Calculated properties

1. splitting of chemisorbed Ru(CH₃) into a ruthenium adatom and adsorbed CH₃ on Ru(0001): optB88-vdW//rev-vdW-DF2 (remark: this method puts whole depositions too far uphill) reaction energy (each species adsorbed separately) 0.01 eV
2. SiCl₃(ads) → SiCl₂(ads) + Cl(ads) on the Mo(111) surface: rev-vdW-DF2 (remark: not checked against measurements) reaction energy (each species adsorbed separately) -0.72 eV
3. a-SiO₂ slab with 4.1 surface OH per nm², reaction [C2F3O2]* + Ru(EtCp)2 → EtCp* + [C2F3O2]Ru(EtCp) (Ru(EtCp)2 = bis(ethylcyclopentadienyl)ruthenium) at a full inhibitor layer of CF3COOH (bound by CF3COOH + OH* → C2O2F3* + H2O; 3.4 per nm²), less one molecule per cell,, supercell area of 1.45 nm²: r2SCAN+rVV10 (remark: not checked against measurements; one patch of a glass that a learned potential made; the by-product is still bonded; the slab has a lower form) reaction energy (from the separated reactants to an intermediate that still holds the by-product) 1.39 eV
4. cleavage of chlorine from surface-bound SiClI₃, with SiI₃ and Cl both staying adsorbed, on NiSi₂(111) terminated by silicon: rev-vdW-DF2 (remark: not checked against measurements) reaction energy (each species adsorbed separately) -1.23 eV
5. clean (001) surface of silicon with 2×1 periodicity, reaction 2 P (top layer) → P2(g) + a dimer vacancy (desorption of a group V dimer) at the two atoms of one dimer (bare P and bare P), surface supercell of 2.36 nm²: r2SCAN+rVV10 (remark: not checked against measurements; its electronic state is in doubt) reaction energy (to the separated products) 5.07 eV
6. bare Cu(111) surface, reaction [C8H17S]* + HfCl4 → Cl* + [C8H17S]HfCl3 at a full inhibitor layer of 1-octanethiol (bound by OctSH → C8H17S* + ½ H2; 6.1 per nm²), less one molecule per cell,, supercell area of 1.48 nm²: rev-vdW-DF2//r2SCAN+rVV10 (remark: not checked against measurements; the separated products may be too high) reaction energy (from the separated reactants to the separated products) 1.26 eV
7. the reaction CH3CCC(CH3)O* → CH3CCCCH3* + O* on Al-terminated RuAl(100): rev-vdW-DF2 (remark: not checked against measurements) reaction energy (each species adsorbed separately) -0.25 eV
8. otherwise H-saturated Si(001)(2×1), reaction GaCl3(g) → GaCl2* + Cl* (dissociative adsorption; GaCl2 goes to the Ge atom and Cl to the Si atom) at neighbouring atoms of two dimers in one row (bare Si and bare Ge), surface supercell of 2.36 nm²: HSE06-D3(BJ)//r2SCAN+rVV10 (remark: not checked against measurements) reaction energy (from the separated reactants to the product) -3.05 eV
9. elementary step SiClOCH(CH₃)₂* + * → CH₃CH(CH₃)O* + SiCl* on Si-terminated TiSi₂(111) in the C54 phase: rev-vdW-DF2 (remark: not checked against measurements) reaction energy (each species adsorbed separately) 0.22 eV
10. cleavage of hydrogen from surface-bound CH₂CH, with CH₂C and H both staying adsorbed, on Al₃Ta(110) terminated by aluminum: r2SCAN+rVV10//rev-vdW-DF2 (remark: not checked against measurements) reaction energy (each species adsorbed separately) 0.43 eV
11. hydrogen-covered 4H-SiC(11-20), reaction H(g) + H* → H2(g) (abstraction by a radical) at a surface Si atom, surface supercell of 1.07 nm²: ωB97M-V//r2SCAN+rVV10 with a CCSD(T) cluster correction (remark: not checked against measurements) reaction energy (from the separated reactants to the separated products) -0.62 eV, reaction energy (from the separated reactants to the adsorbed products, before desorption) -0.69 eV, desorption energy of the gaseous product 0.08 eV
12. reaction Rh(acac)(CO)2* + O* → Rh(acac)(CO)* + CO2* on Rh(211), acac: acetylacetonate: optB88-vdW//rev-vdW-DF2 (remark: this method puts whole depositions too far uphill) reaction energy (each species adsorbed separately) 0.45 eV
13. clean In₀.₅Ga₀.₅As(001) with the c(4×4)β reconstruction, reaction 2 As (top layer) → As2(g) + a dimer vacancy (desorption of a group V dimer) at the two atoms of one dimer (bare As and bare As), central dimer of the block, 1.38 nm² surface cell: r2SCAN+rVV10 (remark: not checked against measurements; for the first to leave a perfect terrace; one random arrangement of the alloy) reaction energy (to the separated products) 3.75 eV
14. the reaction SiF2N(CH3)2* → SiFN(CH3)2* + F* on Si-terminated Mo3Si(110): rev-vdW-DF2 (remark: not checked against measurements) reaction energy (each species adsorbed separately) 0.44 eV
15. otherwise H-covered Ge(001)-2×1, reaction Si2H5* → SiH* + SiH4(g) (elimination from an adsorbed fragment; the group's SiH3 leaves with one of its own H atoms) at the two atoms of one dimer (Ge-Si2H5 and Ge-H), 2.56 nm² cell: ωB97M-V//r2SCAN+rVV10 (remark: not checked against measurements) reaction energy (to the separated products) 1.93 eV, reaction energy (to the adsorbed products, before desorption) 1.61 eV, desorption energy of the gaseous product 0.32 eV
16. breakdown of Ir(CO)₃ already adsorbed on iridium (111) into Ir(CO)₂* and CO*: RPBE//rev-vdW-DF2 (remark: this method puts whole depositions too far uphill) reaction energy (each species adsorbed separately) -0.39 eV
17. surface-fluorinated α-Al₂O₃(0001), 15.3 F nm⁻², ligand transfer F* + BCl3 → Cl* + BFCl2, which hands Cl to a top Al atom (originally bonded to 3 O and 3 F; already with 2 Cl in place of as many F), cell area 1.37 nm²: ωB97M-V//r2SCAN+rVV10 (remark: not checked against measurements; a surface atom is also pulled from its site; the product has a lower form) reaction energy (from the separated reactants to the separated products) 1.25 eV, desorption energy of the gaseous product 0.12 eV
18. dissociation of SiClN(C(CH₃)(NCH₃))(CH₃)* into SiN(C(CH₃)(NCH₃))(CH₃)* and Cl* on Co/Si-terminated CoSi(100): r2SCAN+rVV10//rev-vdW-DF2 (remark: not checked against measurements; the slab's lower magnetic state isn't used) reaction energy (each species adsorbed separately) 0.27 eV
19. reaction TiCp2* → Ti(cyclo[CCHCHCHCH])(Cp)* + H* on N/Ti-terminated TiN(100): r2SCAN+rVV10//rev-vdW-DF2 (remark: this method puts whole depositions too far uphill) reaction energy (each species adsorbed separately) 0.03 eV
20. the reaction Si3H8* + Cl* → SiH3SiH2SiH2* + HCl* on Ni/Si-terminated NiSi(010) (axes b < a < c): optB88-vdW//rev-vdW-DF2 (remark: not checked against measurements; an adsorbate has partly split) reaction energy (each species adsorbed separately) 1.08 eV
21. cleavage of hydrogen from surface-bound CH₂C(CH)NCH, with CHC(CH)NCH and H both staying adsorbed, on CoSi₂(111) terminated by silicon: rev-vdW-DF2 (remark: not checked against measurements) reaction energy (each species adsorbed separately) 0.41 eV
22. Si(100)-(2×1):H with one H per dimer atom, reaction MoCl5 → MoCl4* + Cl* (opening one of the surface's Si-Si bonds), supercell area of 1.18 nm²: optB88-vdW//r2SCAN+rVV10 (remark: not checked against measurements) reaction energy (from the separated reactants to the adsorbed products) -0.81 eV
23. splitting of AlH₂(CH₃)* into AlH₂* and CH₃* on Al-terminated γ-TiAl(110): rev-vdW-DF2 (remark: this method puts whole depositions too far uphill) reaction energy (each species adsorbed separately) 0.55 eV
24. a-HfO₂ slab with 6.7 surface OH per nm², reaction O-[C3H9Si]* + Hf(OtBu)4 → O-Hf(OtBu)3* + [C3H9Si]OtBu (Hf(OtBu)4 = tetrakis(tert-butoxo)hafnium) at a full inhibitor layer of (dimethylamino)trimethylsilane (bound by SiMe3(NMe2) + H* → SiC3H9* + C2H7N; 2.5 per nm²), less one molecule per cell,, supercell area of 1.19 nm²: rev-vdW-DF2//r2SCAN+rVV10 (remark: not checked against measurements; one patch of a glass that a learned potential made) reaction energy (from the separated reactants to the adsorbed products) -0.45 eV